Calculated properties

r2SCAN+rVV10 predicts that Mg$_4$Ru$_3$OsB$_{16}$ (space group Pm, #6) has a density of 5.66 g/cm³, an energy above competing phases of 46 meV/atom, a cohesive energy of 5.90 eV/atom and a states at Fermi level of 0.28 per eV per atom.
r2SCAN meta-GGA gives Nd2Cd6Se9 (space group P-31m) a density of 5.49 g/cm³ and an energy above competing phases of 45 meV/atom.
r2SCAN meta-GGA predicts that HfTi$_3$RhIr$_3$GeSb$_3$ (space group R3m, #160) has a density of 10.40 g/cm³, an energy above competing phases of 57 meV/atom, a cohesive energy of 5.78 eV/atom and a states at Fermi level of 0.49 per eV per atom.
r2SCAN meta-GGA gives CuBeAlO$_3$ (space group P3m1, #156) a density of 4.63 g/cm³, an energy above competing phases of 6 meV/atom and a cohesive energy of 5.81 eV/atom.
r2SCAN meta-GGA predicts that Li$_3$La$_3$Bi$_4$ (space group I-43d, #220) has a density of 7.83 g/cm³, an energy above competing phases of 174 meV/atom and a cohesive energy of 3.45 eV/atom.
SCAN predicts that WIrBe$_2$ (space group Fm-3m, #225) has a density of 14.59 g/cm³ and a states at Fermi level of 0.58 per eV per atom.
r2SCAN meta-GGA predicts that MgIrIn (space group P4$_2$/mmc, #131) has a density of 8.99 g/cm³, an energy above competing phases of -53 meV/atom, a cohesive energy of 4.16 eV/atom and a states at Fermi level of 0.30 per eV per atom.
r2SCAN meta-GGA predicts that Ir4Pt (space group R-3m) has a density of 22.22 g/cm³, an energy above competing phases of 27 meV/atom, a cohesive energy of 6.78 eV/atom and a states at Fermi level of 1.02 per eV per atom.
r2SCAN+U predicts that lead nickel tungstate (space group Pnma, #62) has a density of 9.70 g/cm³ and an energy above competing phases of 27 meV/atom.
r2SCAN+rVV10 gives Bi$_7$Ga$_2$O$_{11}$ (space group Aem2, #39) a density of 8.82 g/cm³, an energy above competing phases of 75 meV/atom, a cohesive energy of 4.09 eV/atom and a states at Fermi level of 0.09 per eV per atom.
r2SCAN meta-GGA gives BaMg2BiSb (space group P2/m) a density of 5.14 g/cm³, an energy above competing phases of 2 meV/atom and a cohesive energy of 2.93 eV/atom.
r2SCAN+U predicts that SrThV2O8 (space group I-4) has a density of 5.77 g/cm³ and an energy above competing phases of 15 meV/atom.
r2SCAN meta-GGA predicts that W$_2$CoNi$_4$ (space group C2/m, #12) has a density of 13.22 g/cm³, an energy above competing phases of 82 meV/atom, a cohesive energy of 5.58 eV/atom and a states at Fermi level of 0.90 per eV per atom.
r2SCAN meta-GGA gives CsRbCd2Al2Te6 (space group C2/c) a density of 4.59 g/cm³, an energy above competing phases of 8 meV/atom and a cohesive energy of 2.88 eV/atom.
r2SCAN+rVV10 gives Sb$_2$SeS$_2$ (space group R-3m, #166) a density of 5.07 g/cm³, an energy above competing phases of 76 meV/atom and a cohesive energy of 3.12 eV/atom.
r2SCAN+rVV10 gives HgBiSb (space group Cm, #8) a density of 9.71 g/cm³, an energy above competing phases of 57 meV/atom, a cohesive energy of 1.96 eV/atom and a states at Fermi level of 0.29 per eV per atom.